DFT results

| Crystal | Method | Minimum adsorbate–surface C–W distance [Å] | Minimum adsorbate–surface H–W distance [Å] | Minimum adsorbate–surface N–W distance [Å] | r(C–H) within the adsorbate [Å] | r(C–N) within the adsorbate [Å] | max. N-H bond length (adsorbate) [Å] |
|---|---|---|---|---|---|---|---|
| CHNH2 on W(110) | rev-vdW-DF2 | 2.13 | 2.13 | 2.22 | 1.15 | 1.47 | 1.03 |